Computed values

| formula | space group | functional | remark | mixing enthalpy with respect to C2/m Ba2LaNbO6 and C2/m Ca2LaNbO6 [meV atom⁻¹] |
|---|---|---|---|---|
| BaCa3La2Nb2O12 | Pm | DFT-PBEsol | doubtful: the cell and its end members may not have kept one structure | 16.10 |